Relaxed structures from a DFT study of interstitial H near the interface of Al2O3 on 4H-SiC(0001)

They can include metastable forms and reference structures, such as a clean host or a free molecule. Learned potentials proposed many of the starting structures, and made any amorphous part.

A periodic cell (Al50C75H5O81Si75, net moment 1 μB), relaxed in r2SCAN:
286
Lattice="11.0974 0 0 -0.4268 11.0892 0 0.2194 0.2714 24.2736" pbc="T T T"
C 8.194 0.761 0.1
C 4.29 4.414 0.119
C 2.278 2.258 0.224
C 6.502 6.653 0.218
C 0.444 8.21 0.214
C 5.598 9.589 0.229
C 2.614 10.318 0.217
C 0.128 0.068 0.309
C 5.194 1.467 0.271
C 10.314 3.048 0.258
C 7.307 3.702 0.256
C 1.268 5.173 0.276
C 3.448 7.46 0.256
C 8.679 8.909 0.267
C 9.461 5.963 0.427
Si 4.767 6.146 0.744
Si 6.507 0.23 0.797
Si 3.506 0.933 0.845
Si 8.61 2.484 0.803
Si 5.602 3.221 0.822
Si 1.703 6.963 0.818
Si 6.906 8.374 0.816
Si 9.038 10.669 0.839
Si 0.474 1.83 0.883
Si 2.654 3.994 0.895
Si 7.734 5.419 0.896
Si 3.93 9.156 0.945
Si 0.945 9.858 0.923
Si 10.698 4.7 1.028
Si 9.928 7.676 0.978
C 6.481 0.273 2.722
C 3.48 1.009 2.747
C 8.605 2.491 2.737
C 5.599 3.236 2.735
C 4.749 6.194 2.693
C 1.758 6.928 2.743
C 6.923 8.414 2.733
C 9.046 10.653 2.747
C 0.521 1.783 2.77
C 2.619 3.985 2.772
C 7.739 5.448 2.789
C 9.89 7.687 2.838
C 3.911 9.153 2.806
C 0.926 9.89 2.803
C 10.728 4.722 2.868
Si 1.785 0.527 3.408
Si 9.886 1.283 3.393
Si 6.897 2.002 3.365
Si 3.912 2.739 3.386
Si 0.926 3.494 3.443
Si 9.007 4.209 3.429
Si 6.026 4.961 3.381
Si 3.058 5.716 3.383
Si 8.174 7.176 3.415
Si 5.206 7.91 3.374
Si 2.202 8.651 3.416
Si 10.314 9.417 3.424
Si 7.334 10.142 3.376
Si 4.352 10.881 3.397
Si 0.07 6.452 3.451
C 1.774 0.537 5.301
C 9.885 1.286 5.295
C 6.889 2.014 5.277
C 3.904 2.754 5.289
C 0.924 3.495 5.324
C 9.018 4.229 5.319
C 6.029 4.976 5.285
C 3.054 5.716 5.29
C 0.069 6.456 5.332
C 8.171 7.191 5.31
C 5.193 7.923 5.283
C 2.2 8.659 5.309
C 10.307 9.421 5.312
C 7.323 10.147 5.281
C 4.335 10.889 5.292
Si 6.467 0.29 5.915
Si 3.479 1.032 5.923
Si 0.494 1.769 5.936
Si 8.589 2.509 5.931
Si 5.615 3.252 5.915
Si 2.631 3.993 5.932
Si 10.73 4.728 5.948
Si 7.737 5.469 5.933
Si 4.759 6.208 5.928
Si 1.776 6.942 5.949
Si 9.878 7.694 5.939
Si 6.891 8.426 5.929
Si 3.911 9.16 5.925
Si 0.92 9.9 5.934
Si 9.024 10.65 5.926
C 6.458 0.292 7.803
C 3.477 1.039 7.808
C 0.492 1.772 7.821
C 8.583 2.515 7.824
C 5.618 3.265 7.808
C 2.628 3.998 7.823
C 10.73 4.732 7.833
C 7.745 5.48 7.819
C 4.758 6.217 7.822
C 1.774 6.943 7.837
C 9.879 7.7 7.818
C 6.885 8.433 7.821
C 3.905 9.17 7.822
C 0.922 9.898 7.82
C 9.021 10.655 7.811
Si 8.153 0.785 8.448
Si 5.187 1.538 8.432
Si 10.295 3.001 8.448
Si 10.736 11.13 8.445
Si 2.203 2.274 8.451
Si 7.317 3.773 8.473
Si 4.336 4.491 8.454
Si 1.341 5.221 8.474
Si 9.449 5.983 8.463
Si 6.469 6.706 8.471
Si 3.478 7.448 8.47
Si 0.488 8.174 8.468
Si 8.591 8.93 8.456
Si 5.607 9.664 8.474
Si 2.623 10.408 8.457
C 8.132 0.784 10.341
C 5.182 1.557 10.301
C 10.281 2.995 10.332
C 9.463 6.007 10.338
C 8.585 8.942 10.335
C 10.739 11.121 10.331
C 2.205 2.285 10.359
C 7.322 3.799 10.4
C 4.332 4.492 10.353
C 1.334 5.213 10.384
C 6.473 6.71 10.36
C 3.468 7.453 10.373
C 0.494 8.168 10.369
C 5.595 9.669 10.386
C 2.618 10.424 10.357
Si 0.485 1.767 10.915
Si 8.566 2.504 10.912
Si 9.01 10.661 10.932
Si 6.418 0.315 10.992
Si 3.492 1.064 10.957
Si 5.615 3.267 10.962
Si 2.627 4.007 10.967
Si 10.693 4.734 10.973
Si 4.771 6.223 10.967
Si 1.766 6.927 10.995
Si 9.868 7.73 10.993
Si 6.883 8.433 11.014
Si 3.888 9.18 10.987
Si 0.92 9.89 10.972
Si 7.792 5.55 11.065
H 0.509 1.729 12.391
H 4.739 6.193 12.46
O 6.208 0.43 12.628
O 3.611 1.147 12.623
O 8.454 2.418 12.567
O 5.572 3.178 12.634
O 2.753 4.027 12.646
O 10.566 4.688 12.559
O 9.761 7.918 12.647
O 6.916 8.314 12.612
O 3.763 9.297 12.637
O 0.913 9.712 12.621
O 9.093 10.748 12.566
O 8.005 5.734 12.697
O 1.863 6.892 12.663
Al 4.281 10.896 13.54
Al 3.917 2.863 13.611
Al 8.108 7.472 13.594
Al 6.901 2.316 13.715
Al 9.349 4.153 13.717
Al 2.058 8.548 13.705
Al 10.177 9.459 13.743
Al 9.57 1.082 13.769
Al 2.565 5.484 13.945
O 10.322 2.665 14.181
O 10.5 11.165 14.433
O 7.965 1.03 14.608
O 5.018 1.845 14.647
O 7.719 3.766 14.564
O 2.75 10.205 14.63
O 8.708 8.918 14.658
O 2.059 1.773 14.807
O 3.872 4.391 14.766
O 2.912 7.16 14.766
O 0.513 8.825 14.825
Al 1.127 11.119 14.844
O 1.238 4.664 14.948
Al 0.734 2.904 15.038
O 9.716 5.266 15.143
O 5.254 10.343 15.075
O 7.564 6.864 15.261
Al 7.779 5.157 15.704
Al 6.675 11.194 15.792
Al 0.132 5.614 15.978
Al 3.928 9.633 16.065
Al 8.126 8.383 16.274
Al 4.709 1.539 16.355
Al 4.376 4.473 16.458
Al 2.88 7.251 16.536
O 6.168 4.436 16.585
O 0.655 10.776 16.64
O 11.089 2.517 16.657
O 1.031 6.967 16.682
Al 0.426 8.71 16.677
O 6.392 1.453 16.818
O 4.558 8.042 16.893
O 2.361 8.989 16.93
O 7.376 10.047 16.942
O 3.621 11.15 16.996
O 9.727 8.482 17.116
O 4.028 2.9 17.288
O 3.211 5.615 17.308
O 8.601 4.918 17.353
Al 0.409 1.093 17.548
Al 6.983 3.035 17.484
Al 9.958 3.637 17.632
O 0.221 4.858 17.633
O 8.617 2.415 17.709
O 7.227 7.442 17.817
Al 2.097 10.662 17.761
O 2.008 1.289 18.268
Al 1.754 5.416 18.423
Al 5.545 7.784 18.371
Al 8.312 6.214 18.527
O 0.507 8.996 18.68
Al 7.099 10.332 18.717
O 10.421 0.447 18.805
Al 3.287 2.36 18.845
Al 9.878 8.644 18.923
O 5.555 9.545 19.023
O 6.373 3.402 19.103
Al 9.054 1.642 19.315
O 10.3 2.985 19.292
O 2.158 3.763 19.327
O 9.699 6.947 19.351
O 2.488 10.294 19.428
O 7.401 0.867 19.476
O 5.299 6.385 19.605
O 8.315 9.372 19.557
O 4.543 1.233 19.691
O 1.722 6.7 19.697
Al 1.853 8.565 19.842
Al 4.17 10.249 19.946
O 7.91 5.343 19.959
O 3.641 8.365 20.1
Al 0.595 3.473 20.152
Al 6.186 4.879 20.167
Al 5.988 2.137 20.297
H 1.731 11.205 20.258
Al 10.465 11.213 20.531
O 1.493 0.698 20.795
O 0.13 4.992 20.828
O 4.882 3.562 21.023
Al 9.543 6.128 20.987
Al 4.341 7.09 21.03
O 10.244 9.541 20.977
O 9.52 1.067 21.098
Al 8.501 9.151 21.409
Al 1.374 6.128 21.463
O 1.586 9.107 21.626
O 3.275 5.763 21.669
O 8.33 7.381 21.681
O 4.286 10.376 21.746
O 7.194 2.331 21.771
O 0.511 2.775 21.758
O 10.983 7.115 21.841
O 5.735 7.942 21.835
O 7.194 10.333 21.917
O 6.435 5.212 21.998
O 9.19 4.652 22.165
Al 8.237 0.915 22.326
Al 1.576 1.562 22.36
Al 4.042 4.269 22.424
Al 6.909 6.833 22.539
Al -0.002 8.751 22.51
Al 5.692 9.6 22.546
Al 7.6 3.953 22.569
Al 10.811 4.076 22.675
Al 2.88 9.665 22.696
O 2.864 2.647 22.987
O 0.614 0.324 23.144
O 1.161 5.185 23.124
O 3.567 8.074 23.11
O 9.331 9.247 23.136
H 5.38 1.732 23.447
H 9.746 6.295 23.616

A periodic cell (Al50C75H5O81Si75, charge -1), relaxed in r2SCAN:
286
Lattice="11.0974 0 0 -0.4268 11.0892 0 0.2194 0.2714 24.2736" pbc="T T T"
C 8.173 0.768 0.126
C 10.325 3.054 0.201
C 7.312 3.719 0.214
C 4.281 4.41 0.16
C 6.49 6.626 0.232
C 0.438 8.189 0.221
C 5.588 9.593 0.214
C 0.058 0.028 0.282
C 5.172 1.484 0.318
C 2.226 2.297 0.341
C 3.427 7.497 0.284
C 8.668 8.877 0.271
C 2.595 10.438 0.348
C 1.293 5.21 0.376
C 9.462 5.952 0.43
Si 6.481 0.234 0.809
Si 0.466 1.8 0.828
Si 8.604 2.492 0.781
Si 5.602 3.241 0.831
Si 4.735 6.162 0.752
Si 6.89 8.367 0.812
Si 7.732 5.42 0.904
Si 1.702 6.994 0.864
Si 3.921 9.178 0.931
Si 0.882 9.862 0.92
Si 8.996 10.648 0.855
Si 3.491 1.04 0.993
Si 2.639 4.019 0.978
Si 10.707 4.71 1.046
Si 9.917 7.673 0.989
C 6.465 0.27 2.734
C 0.489 1.764 2.748
C 8.599 2.494 2.722
C 5.6 3.242 2.748
C 4.732 6.197 2.705
C 6.903 8.406 2.732
C 3.473 1.035 2.841
C 2.616 3.992 2.834
C 7.732 5.442 2.793
C 1.748 6.939 2.78
C 9.879 7.676 2.849
C 3.891 9.172 2.804
C 0.909 9.893 2.806
C 9.016 10.635 2.76
C 10.716 4.709 2.879
Si 1.754 0.53 3.418
Si 9.868 1.272 3.382
Si 6.89 2.002 3.362
Si 3.911 2.763 3.434
Si 0.909 3.475 3.443
Si 8.995 4.205 3.43
Si 6.015 4.968 3.384
Si 3.043 5.728 3.408
Si 8.159 7.174 3.412
Si 5.182 7.916 3.369
Si 2.185 8.66 3.424
Si 10.294 9.41 3.426
Si 7.311 10.133 3.382
Si 4.34 10.884 3.421
Si 0.059 6.448 3.46
C 1.755 0.532 5.31
C 9.868 1.276 5.291
C 6.88 2.006 5.277
C 3.9 2.755 5.32
C 0.909 3.481 5.327
C 9.004 4.219 5.319
C 6.018 4.972 5.289
C 3.042 5.715 5.308
C 0.055 6.445 5.339
C 8.156 7.183 5.307
C 5.175 7.92 5.282
C 2.186 8.66 5.317
C 10.293 9.412 5.314
C 7.306 10.137 5.286
C 4.324 10.882 5.31
Si 6.457 0.281 5.918
Si 3.466 1.026 5.928
Si 0.477 1.758 5.937
Si 8.578 2.497 5.926
Si 5.611 3.247 5.921
Si 2.618 3.987 5.936
Si 10.718 4.715 5.943
Si 7.726 5.46 5.927
Si 4.748 6.203 5.928
Si 1.763 6.937 5.948
Si 9.864 7.683 5.933
Si 6.876 8.415 5.924
Si 3.897 9.153 5.928
Si 0.905 9.894 5.935
Si 9.009 10.64 5.921
C 6.446 0.28 7.804
C 3.463 1.027 7.812
C 0.478 1.759 7.822
C 8.571 2.501 7.819
C 5.611 3.252 7.811
C 2.614 3.984 7.824
C 10.717 4.716 7.828
C 7.734 5.468 7.812
C 4.748 6.205 7.82
C 1.759 6.931 7.832
C 9.863 7.688 7.811
C 6.871 8.418 7.814
C 3.89 9.156 7.824
C 0.907 9.887 7.82
C 9.005 10.643 7.808
Si 8.14 0.773 8.444
Si 5.176 1.524 8.429
Si 10.282 2.985 8.442
Si 4.326 4.478 8.447
Si 9.438 5.969 8.45
Si 8.577 8.916 8.445
Si 10.721 11.116 8.44
Si 2.19 2.259 8.45
Si 7.31 3.759 8.463
Si 1.329 5.206 8.463
Si 6.458 6.691 8.463
Si 3.465 7.432 8.461
Si 0.473 8.159 8.455
Si 5.597 9.646 8.464
Si 2.61 10.395 8.455
C 8.116 0.77 10.34
C 5.172 1.538 10.3
C 10.266 2.973 10.324
C 4.323 4.473 10.343
C 9.453 5.987 10.322
C 0.478 8.147 10.347
C 8.57 8.926 10.323
C 10.723 11.104 10.324
C 2.194 2.266 10.36
C 7.315 3.783 10.381
C 1.325 5.191 10.368
C 6.463 6.689 10.351
C 3.453 7.428 10.358
C 5.584 9.641 10.368
C 2.607 10.408 10.358
Si 0.47 1.749 10.91
Si 8.549 2.49 10.908
Si 5.612 3.251 10.939
Si 10.687 4.714 10.949
Si 8.992 10.645 10.918
Si 6.401 0.282 10.983
Si 3.484 1.05 10.96
Si 2.618 3.99 10.956
Si 7.783 5.527 11.045
Si 4.759 6.204 10.956
Si 1.747 6.907 10.973
Si 9.853 7.71 10.969
Si 6.87 8.41 11.004
Si 3.876 9.15 10.963
Si 0.903 9.867 10.952
H 0.496 1.711 12.385
H 4.726 6.176 12.447
O 10.579 4.659 12.533
O 6.176 0.339 12.611
O 3.623 1.137 12.632
O 8.427 2.435 12.568
O 5.585 3.181 12.609
O 2.756 4.009 12.636
O 1.823 6.862 12.636
O 9.739 7.893 12.621
O 6.906 8.277 12.602
O 3.762 9.24 12.611
O 0.877 9.667 12.592
O 9.062 10.735 12.552
O 8.008 5.691 12.677
Al 4.249 10.813 13.48
Al 3.96 2.875 13.588
Al 8.114 7.438 13.573
Al 9.338 4.133 13.668
Al 1.984 8.489 13.688
Al 10.17 9.444 13.698
Al 9.559 1.061 13.757
Al 6.888 2.366 13.764
Al 2.545 5.435 13.933
O 10.309 2.642 14.155
O 10.512 11.149 14.379
O 7.95 1.032 14.607
O 5.116 1.934 14.641
O 7.722 3.781 14.592
O 8.693 8.926 14.621
O 2.698 10.169 14.561
O 3.915 4.396 14.735
O 2.874 7.094 14.726
O 2.062 1.765 14.819
O 0.44 8.732 14.766
Al 1.123 11.134 14.862
O 1.246 4.591 14.956
O 9.745 5.257 15.048
Al 0.701 2.848 15.055
O 5.169 10.41 15.103
O 7.603 6.84 15.241
Al 7.907 5.153 15.737
Al 6.661 11.184 15.778
Al 0.118 5.529 15.98
Al 3.82 9.63 16.047
Al 8.135 8.411 16.233
Al 4.715 1.437 16.274
Al 4.421 4.426 16.425
Al 2.833 7.19 16.488
O 11.004 2.414 16.646
O 0.969 6.909 16.642
Al 0.367 8.635 16.594
O 0.598 10.742 16.59
O 6.218 4.398 16.736
O 4.512 8.03 16.847
O 2.281 8.908 16.758
O 6.382 1.401 16.874
O 7.362 10.037 16.905
O 3.436 11.157 16.938
O 4.017 2.82 17.158
O 9.7 8.487 17.15
O 8.866 5.095 17.313
O 3.239 5.561 17.266
Al 0.265 0.974 17.595
O 0.323 4.737 17.631
Al 6.843 2.961 17.682
Al 10.018 3.598 17.735
O 7.278 7.469 17.722
Al 1.935 10.452 17.816
O 8.526 2.622 18.015
Al 5.614 7.826 18.237
O 1.873 1.08 18.435
Al 1.857 5.208 18.413
Al 8.643 6.51 18.365
Al 3.277 2.145 18.633
O 0.59 9.116 18.603
O 9.685 11.257 18.563
Al 7.113 10.332 18.698
O 5.548 9.518 18.918
Al 9.913 9.112 18.991
O 10.576 2.683 19.23
O 2.331 3.586 19.21
O 2.827 9.846 19.16
O 6.196 3.499 19.338
O 4.697 1.221 19.362
Al 9.135 1.489 19.388
O 9.84 7.264 19.415
O 7.396 0.838 19.538
O 5.362 6.485 19.534
O 8.193 9.316 19.606
O 1.7 6.49 19.663
Al 4.293 10.518 19.739
O 8.156 5.523 19.762
Al 1.819 8.45 19.819
Al 6.491 5.147 19.947
Al 0.928 2.946 20.138
Al 5.902 2.099 20.443
O 3.373 8.143 20.67
H 3.15 0.268 20.875
Al 9.464 6.309 20.923
O 10.188 9.728 20.96
O 0.608 4.331 21.142
Al 4.422 6.907 21.091
O 9.557 1.19 21.211
O 1.251 1.57 21.171
Al 1.505 5.899 21.435
Al 8.513 9.176 21.408
Al 11.091 0.322 21.494
O 4.45 2.629 21.523
O 1.375 9.142 21.488
O 4.61 10.285 21.471
O 3.409 5.489 21.614
O 8.27 7.388 21.678
O 7.187 2.343 21.798
O 6.46 5.14 21.782
O 11.029 6.913 21.756
O 5.735 7.842 21.901
Al 2.953 1.339 22.009
O 9.236 4.713 22.031
O 7.281 10.338 21.995
Al 3.027 9.428 22.053
Al 8.218 0.935 22.38
Al 7.656 3.95 22.518
Al 0.003 8.634 22.528
Al 5.778 9.551 22.529
Al 3.938 4.039 22.58
Al 6.909 6.76 22.576
Al 10.838 4.236 22.724
O 2.675 2.744 23.149
O 3.514 8.092 23.143
O 9.328 9.065 23.131
O 2.774 10.943 23.147
O -0.08 11.143 23.139
O 1.235 5.25 23.218
H 5.338 1.742 23.498
H 9.734 6.293 23.617

A periodic cell (Al50C75H5O81Si75, charge -1), relaxed in r2SCAN:
286
Lattice="11.0974 0 0 -0.4268 11.0892 0 0.2194 0.2714 24.2736" pbc="T T T"
C 8.166 0.772 0.116
C 0.046 0.033 0.166
C 10.314 3.052 0.198
C 7.303 3.728 0.217
C 4.28 4.43 0.19
C 6.471 6.638 0.233
C 0.415 8.182 0.184
C 5.572 9.611 0.183
C 5.168 1.5 0.32
C 3.412 7.502 0.27
C 8.641 8.875 0.279
C 2.582 10.462 0.284
C 2.221 2.324 0.366
C 1.281 5.207 0.357
C 9.446 5.954 0.42
Si 6.478 0.245 0.799
Si 0.454 1.794 0.799
Si 8.596 2.494 0.777
Si 5.599 3.255 0.846
Si 4.727 6.177 0.767
Si 1.682 6.995 0.841
Si 6.871 8.381 0.809
Si 0.859 9.871 0.843
Si 8.997 10.653 0.821
Si 7.719 5.43 0.9
Si 3.91 9.192 0.898
Si 3.484 1.054 0.985
Si 2.631 4.038 0.995
Si 10.693 4.713 1.03
Si 9.9 7.676 0.979
C 6.461 0.278 2.724
C 0.482 1.764 2.726
C 8.592 2.5 2.716
C 4.724 6.211 2.71
C 6.888 8.418 2.726
C 9.017 10.643 2.734
C 3.467 1.04 2.828
C 5.595 3.251 2.753
C 2.609 4.006 2.842
C 7.723 5.452 2.788
C 1.739 6.945 2.76
C 9.873 7.681 2.839
C 3.88 9.186 2.776
C 0.902 9.905 2.751
C 10.709 4.715 2.866
Si 1.746 0.534 3.397
Si 9.864 1.277 3.369
Si 6.886 2.009 3.361
Si 3.904 2.771 3.432
Si 0.9 3.479 3.432
Si 8.989 4.213 3.422
Si 6.008 4.98 3.386
Si 3.034 5.741 3.409
Si 0.052 6.454 3.449
Si 8.151 7.186 3.404
Si 5.172 7.931 3.364
Si 2.173 8.672 3.395
Si 10.292 9.419 3.402
Si 7.31 10.144 3.369
Si 4.336 10.891 3.411
C 1.753 0.538 5.293
C 9.867 1.284 5.279
C 6.877 2.014 5.272
C 3.897 2.762 5.315
C 0.905 3.486 5.317
C 9.001 4.228 5.311
C 6.013 4.983 5.287
C 3.037 5.727 5.305
C 0.053 6.452 5.329
C 8.152 7.195 5.298
C 5.168 7.934 5.275
C 2.18 8.671 5.296
C 10.294 9.422 5.296
C 7.307 10.148 5.275
C 4.322 10.891 5.3
Si 6.456 0.289 5.912
Si 3.463 1.032 5.922
Si 0.475 1.764 5.928
Si 8.578 2.505 5.919
Si 5.608 3.256 5.918
Si 2.613 3.995 5.931
Si 10.716 4.723 5.936
Si 7.724 5.471 5.921
Si 4.744 6.216 5.925
Si 1.759 6.949 5.941
Si 9.863 7.694 5.922
Si 6.873 8.428 5.917
Si 3.89 9.164 5.923
Si 0.904 9.903 5.925
Si 9.01 10.649 5.912
C 6.446 0.288 7.8
C 3.463 1.036 7.808
C 0.481 1.766 7.814
C 8.574 2.508 7.81
C 5.611 3.261 7.806
C 2.615 3.994 7.819
C 10.72 4.725 7.82
C 7.735 5.479 7.803
C 4.747 6.217 7.816
C 1.76 6.943 7.826
C 9.865 7.699 7.801
C 6.871 8.43 7.807
C 3.887 9.168 7.821
C 0.909 9.897 7.813
C 9.008 10.652 7.8
Si 8.141 0.78 8.441
Si 5.176 1.532 8.427
Si 2.192 2.269 8.449
Si 10.285 2.992 8.434
Si 4.327 4.489 8.441
Si 9.441 5.979 8.441
Si 8.579 8.925 8.44
Si 10.723 11.124 8.437
Si 7.315 3.769 8.453
Si 1.332 5.218 8.46
Si 6.459 6.703 8.457
Si 3.464 7.444 8.463
Si 0.475 8.169 8.451
Si 5.595 9.655 8.463
Si 2.609 10.407 8.459
C 8.119 0.776 10.338
C 5.175 1.549 10.299
C 10.273 2.98 10.314
C 4.328 4.485 10.337
C 9.46 5.996 10.311
C 6.467 6.7 10.342
C 0.485 8.157 10.342
C 8.576 8.934 10.318
C 10.728 11.112 10.322
C 2.197 2.279 10.361
C 7.326 3.792 10.366
C 1.332 5.204 10.365
C 3.455 7.441 10.364
C 5.585 9.65 10.37
C 2.607 10.423 10.368
Si 0.475 1.757 10.912
Si 8.557 2.498 10.902
Si 5.626 3.266 10.92
Si 10.693 4.721 10.938
Si 8.998 10.652 10.919
Si 6.402 0.291 10.987
Si 3.487 1.069 10.972
Si 2.625 4.003 10.958
Si 7.789 5.538 11.033
Si 4.766 6.217 10.954
Si 1.75 6.918 10.985
Si 9.861 7.717 10.963
Si 6.877 8.419 11.003
Si 3.876 9.165 10.973
Si 0.903 9.872 10.963
H 0.5 1.716 12.386
H 4.743 6.188 12.443
O 10.597 4.66 12.52
O 6.165 0.345 12.613
O 3.633 1.179 12.65
O 8.445 2.442 12.56
O 5.624 3.21 12.59
O 2.777 4.027 12.639
O 1.823 6.874 12.649
O 9.761 7.89 12.613
O 6.924 8.289 12.601
O 3.749 9.266 12.625
O 0.87 9.655 12.602
O 9.078 10.738 12.552
O 8.006 5.706 12.659
Al 4.225 10.843 13.492
Al 4.04 2.945 13.565
Al 8.128 7.424 13.563
Al 9.387 4.117 13.673
Al 2.001 8.514 13.714
Al 10.183 9.436 13.711
Al 9.576 1.052 13.771
Al 6.92 2.372 13.76
Al 2.525 5.434 13.963
O 10.338 2.629 14.154
O 10.472 11.12 14.433
O 7.961 1.028 14.594
O 5.167 2.002 14.643
O 7.758 3.777 14.581
O 8.734 8.87 14.625
O 2.698 10.163 14.618
O 3.94 4.431 14.73
O 2.865 7.11 14.748
O 0.483 8.822 14.838
O 2.01 1.664 14.963
O 1.255 4.547 15.002
O 9.771 5.286 15.012
Al 1.045 11.05 15.007
O 5.134 10.51 15.132
Al 0.683 2.78 15.15
O 7.587 6.819 15.222
Al 7.931 5.148 15.71
Al 6.697 11.17 15.771
Al 0.117 5.511 16.007
Al 3.819 9.655 16.088
Al 8.146 8.355 16.229
Al 4.783 1.419 16.253
Al 4.462 4.454 16.417
Al 2.839 7.214 16.511
O 0.984 6.901 16.65
O 10.88 2.36 16.68
O 6.258 4.431 16.744
Al 0.368 8.639 16.694
O 7.316 9.927 16.821
O 0.483 10.7 16.769
O 6.455 1.41 16.898
O 4.526 8.062 16.856
O 2.295 8.945 16.869
O 3.486 11.176 17.012
O 4.126 2.832 17.142
O 9.689 8.411 17.193
O 8.924 5.066 17.256
O 3.266 5.575 17.265
Al 6.811 3 17.729
O 0.35 4.702 17.663
O 7.282 7.388 17.715
Al 11.167 0.969 17.839
Al 10.034 3.572 17.766
Al 1.936 10.588 17.862
Al 5.666 7.877 18.229
O 9.48 0.314 18.291
O 1.897 1.24 18.322
O 8.464 2.834 18.284
Al 1.888 5.207 18.417
Al 8.569 6.367 18.367
Al 3.329 2.204 18.591
Al 7.369 10.44 18.61
O 0.554 8.924 18.655
O 5.652 9.575 18.878
Al 9.92 8.78 19.07
O 10.692 2.498 19.189
O 2.424 3.633 19.223
O 2.711 10.034 19.318
O 6.05 3.481 19.361
O 9.828 7.02 19.402
O 4.583 1.216 19.489
Al 9.02 1.572 19.479
O 5.35 6.506 19.534
O 7.276 0.879 19.635
O 8.222 9.234 19.591
Al 4.356 10.496 19.645
H -0.085 11.196 19.601
O 1.731 6.459 19.696
O 8.067 5.414 19.769
Al 1.82 8.449 19.824
Al 6.395 5.114 19.966
Al 1.073 2.815 20.094
Al 5.946 2.03 20.448
O 3.413 8.189 20.597
Al 9.417 6.19 20.942
O 10.163 9.451 21.005
O 1.637 1.463 21.109
O 0.644 4.181 21.137
Al 4.413 6.923 21.066
O 9.618 1.122 21.181
Al 10.8 11.25 21.247
Al 1.485 5.811 21.416
Al 8.46 9.104 21.414
O 4.515 10.365 21.434
O 1.374 9.124 21.5
O 4.503 2.589 21.63
O 3.428 5.497 21.62
O 11.009 6.816 21.739
O 8.237 7.305 21.665
O 7.238 2.338 21.806
O 6.395 5.123 21.814
O 5.723 7.89 21.88
O 9.239 4.642 22.017
Al 3.024 9.373 22.035
O 7.272 10.337 21.966
Al 3.085 1.477 22.12
Al 8.293 0.915 22.368
Al 7.639 3.939 22.526
Al -0.056 8.56 22.481
Al 5.744 9.613 22.484
Al 3.991 4.095 22.615
Al 6.855 6.764 22.58
Al 10.85 4.166 22.705
O 2.77 10.986 23.046
O -0.143 11.171 23.008
O 3.51 8.067 23.119
O 9.262 9.002 23.148
O 2.676 2.837 23.187
O 1.229 5.213 23.203
H 5.369 1.771 23.5
H 9.721 6.283 23.607
